Simulation summary

Compound & Symmetry & Case & Method & Remark & Result \\
\hline
Zr3Ta3N & Fd-3m, No. 227 & - & DFT (r2SCAN) & - & K_0 160 GPa \\
9R Li & R-3m, No. 166 & (10-11) facet & DFT (r2SCAN) & - & specific surface energy 0.53 J m-2 \\
BiWAsO6 & Amm2 & - & hybrid DFT (HSE06) & - & computed energy band gap 3.64 eV \\
CdSbP & C2 & - & r2SCAN+rVV10 & - & lattice thermal conductivity along the most conductive direction at room temperature (BTE, r2SCAN) 3.31 W m⁻¹ K⁻¹ \\
SbAsSe3 & P21/c, No. 14 & - & r2SCAN+rVV10 & - & mean atomic volume 27.6 Å3/atom \\
Ca4TiN4 & P-1, No. 2 & - & hybrid DFT (HSE06) & - & computed E_g (direct) 2.66 eV \\
LiPd6Te & I4/mmm, No. 139 & - & DFT-PBEsol & - & electron-phonon resistivity at 300 K 10.3 μΩ-cm \\
LiBa3Os2O9 & P63/mmc & (0001) surface & DFT (r2SCAN) & - & specific surface energy 0.61 J m-2 \\
K5Sb2P2 & C2/m, No. 12 & - & DFT (r2SCAN) & - & mean atomic volume 34.7 Å3/atom \\
Ba2(CN2)Cl2 & C2/m, No. 12 & (001) facet & DFT (r2SCAN) & - & VBM depth below vacuum 5.71 eV \\
Bi2(SeO3)2(SeO4) & C2/c, No. 15 & - & r2SCANh & - & magnetic moment 0.00 μ_B/atom \\
Hf2GaN & P63/mmc & (10-11) surface & DFT (r2SCAN) & - & WF 3.89 eV \\
PrTl2 & Cmmm, No. 65 & - & r2SCAN, at 300 K with vibrations & - & V(300 K) from r2SCAN with phonon contributions 29.39 Å3/atom \\
cubic BaTiO3 & Pm-3m, No. 221 & (211) facet & DFT (r2SCAN) & may be polar & specific surface energy 2.18 J m-2 \\
double perovskite Ca2InTaO6 & - & (10-1) facet & DFT (r2SCAN) & - & VBM depth below vacuum 6.00 eV \\
CuTa2Te4 & Pm, No. 6 & - & vdW-DF3-opt2 & - & calculated density 9.17 g/cm³; signed distance to the hull of all other phases (positive above) 33 meV atom⁻¹; DOS(E_F) 0.42 per eV per atom \\